{"formula": "2H-TaS2", "sg": "P63/mmc", "case": "Sb substituting for S, 1 in 16", "xc": "LDA", "remark": "doubtful: the cells may differ in a second way, such as a distortion that only some of them made, so their differences needn't come from the stated change", "density of states within about 0.4 eV of the Fermi level [states/eV per atom]": 0.631}
{"formula": "cubic zinc nitride", "case": "Al_Zn, 1 in 24", "xc": "PBEsol+D3", "remark": "doubtful: it includes the strain energy of another functional's geometry", "substitution energy [eV]": -1.72}
{"formula": "La2MnAuN", "sg": "P4/mmm", "case": "neutral N vacancy, 30-atom cell, from the pure elements", "xc": "r2SCAN+rVV10", "formation energy [eV]": 3.61}
{"formula": "ordered In0.75Al0.25As0.5Sb0.5", "sg": "Pmm2", "case": "Se_As (next to 4 In), 1 in 8", "xc": "HSE06", "remark": "doubtful: it includes the strain energy of another functional's geometry", "substitution energy [eV]": 0.29}